Simulation summary

## Be3Cd2STe4 in Cm
MACE-MPA-0 (machine-learned potential) results
Hill shear modulus: 22.00 GPa
Young's modulus E in the Hill approximation: 57.37 GPa
frequency of the highest optical mode at Γ in the computed cell: 472.3 cm-1
excess enthalpy over a mechanical mixture of Imm2 Be5STe4 and Imm2 Cd5STe4: 72.77 meV atom⁻¹
polycrystalline Poisson's ratio ν (Hill average): 0.304
isotropic aggregate V_P: 3.901 km/s